First-principles data

amorphous Al2O3 film surface with an areal OH density of 7.2/nm², reaction O-H* + MoO2Cl2 → O-MoO2Cl* + HCl at a full inhibitor layer of phenol (bound by phenol + OH* → C6H5O* + H2O; 3.6 per nm²), 1.11 nm² cell by HSE06-D3(BJ)//r2SCAN+rVV10 (remark: not checked against measurements; one patch of a glass that a learned potential made; the slab has a lower form) -> ΔE_r for forming the adsorbed products from the non-interacting reactants 0.32 eV
amorphous SiOCN with 11% H (modelled as Si40O40N18C10H14), reaction Si-N + H2O → Si-OH + H-N of one molecule with one Si-N bond, mean over 3 typical bonds by rev-vdW-DF2 on r2SCAN+rVV10 geometries (remark: barely checked against measurements; the glass is a bond-switching model; probably about 0.2 eV too low, to judge by coupled cluster on molecules; at some sites the attacked bond doesn't fully break; at some sites a higher saddle may lie on the way) -> E_a (from the molecule's lowest state next to the bond) 1.85 eV
amorphous HfO2 with 6.7 OH per nm², reaction O-H* + MoO2Br2 → O-MoO2Br* + HBr, 1.19 nm² cell, gas at 10 Pa by transition-state theory on HSE06-D3(BJ)//r2SCAN+rVV10 (remark: r2SCAN+rVV10 missed its lab check on sticking probabilities; one patch of a glass that a learned potential made; with estimated vibrations) -> Arrhenius activation energy of the reaction from the adsorbed state at 250 °C 0.74 eV, log10 of the rate constant from the adsorbed state in s⁻¹ at 250 °C 5.9, log10(k_rev/s⁻¹) at 250 °C 9.3, log10 of the reaction probability at 250 °C 0.0
unsupported ultrathin film of rutile-phase TiO2 (P42/mnm) consisting of 6 cation planes parallel to (101), 2×1 cell, with 2 HCl taken up on each face per 50 Å² cell by one-shot HSE06 on r2SCAN+rVV10 orbitals and geometries (remark: not checked against measurements) -> surface energy (mean of both faces, relative to the crystal and free HCl at 0 K) 0.20 J/m2, binding energy per adsorbed HCl relative to the pristine film (negative for favorable binding) -1.410 eV